First-principles data

[HSE06] HfO2 [Pca21], Al on Hf's site next to F on O's site, charge +1, spin 1/2, on the O site with 3 Hf at a mean 2.10 Å, about C1 symmetry, nucleus: F with 2 Hf at 2.10 to 2.24 Å and 1 Al at 2.32 Å, part of the defect, 2.92 Å from the atom with the most spin (remark: a lower, rearranged state exists; the electron may be partly the host's own; in a test radical the isotropic part was over 25% off the all-electron value): principal value of A(¹⁹F) with the smallest magnitude = -5.06 MHz, ¹⁹F principal hyperfine coupling constant (intermediate in magnitude) = -9.78 MHz, largest-magnitude principal value of the ¹⁹F hyperfine tensor = -10.7 MHz, core-polarization contribution to the isotropic ¹⁹F hyperfine constant = 0.49 MHz